Calculated properties

Crystal, Space group, Functional, Remark, Energy of mixing from V3Au and Zr3Au in the Pm-3n structure [meV/atom]
ZrV5Au2, P-4m2, SCAN+rVV10, doubtful: it includes the strain energy of another functional's geometry, 79.56
Zr3V3Au2, R32, LDA, doubtful: it includes the strain energy of another functional's geometry, 60.80